DFT results

- LaYZn2Ga2 (space group #164): optB88-vdW N(E) within ~0.2 eV of EF 0.524 states/eV per atom
- Cs2KRbS6 (space group Cm): DFT (PBEsol) (remark: without LO-TO splitting) highest-frequency Γ mode without LO–TO splitting 464 cm⁻¹
- Ba2BiPbS6 (space group #123): r2SCAN meta-GGA N(E) within ~0.2 eV of EF 0.459 states/eV per atom
- CsICl6 (space group #148), -3% biaxial strain in the (0001) plane: HSE06 hybrid DFT calculated bandgap energy 3.34 eV